First-principles data

1. a-InGaZnO4 at a low density of 5.53 g/cm³, O atom (neighbours In at 2.07 Å (which has 6 O), In at 2.10 Å (5 O), In at 2.12 Å (5 O); 2.43 Å from the defect) at an O vacancy (charge +2; the missing O was bonded to 2 In, 1 Ga and 1 Zn; nearest metals Zn at 2.2 Å, In at 2.5 Å, In at 2.6 Å, Ga at 3.0 Å and Ga at 3.3 Å), broadening of 1 eV, energy axis shifted so the ZnO peak matches experiment: r2SCAN with a full core hole (remark: such values missed their lab check; a learned potential made the glass; includes a lasting rearrangement of the glass) X-ray absorption onset E_onset at the O K edge (0.25 Mb criterion) 530.86 eV, O K-edge XAS intensity-weighted average energy (IWAE, 528–548 eV) 538.23 eV, energy position of peak 1 of 2 in the O K-edge X-ray absorption near-edge structure 532.6 eV, O K-edge photoabsorption peak location (no. 2 of 2) 538.6 eV